Ce2Pt5RhB2 (I4/mmm) by PBEsol (remark: doubtful: the cell and its end members may not have kept one structure) -> energy of mixing from CeRh3B and CePt3B in the Pm-3m structure 10.87 meV/atom